{"compound": "ordered Ga0.5Al1.5O3", "space_group": "R-3, rhombohedral", "system": "neutral Al vacancy (site 2 of 2), 40-atom supercell", "method": "PW91", "total spin magnetic moment of the cell [μB]": 3, "largest on-site spin moment [μB]": 0.305}
{"compound": "NbVO5", "space_group": "Cm, monoclinic", "system": "neutral O vacancy (next to 1 Nb and 2 V), 28-atom supercell", "method": "r²SCAN+rVV10", "total spin magnetic moment of the cell [μB]": 2, "largest on-site spin moment [μB]": 0.748}